Simulation summary

## Si(100)-(2×1), with one H on each dimer atom, band of the Si-H stretch of SiH bonded to three Si (2 modes per cell) at the reacting site before the step Si-H* + HfI4 → Si-HfI3* + HI, 1.2 nm² cell
r2SCAN+rVV10 results
remark: not checked against measurements; this method's intensities are noisy on Si and Ge, and weak ones by twofold or more
IIR per cell (E ⊥ surface): 37 km/mol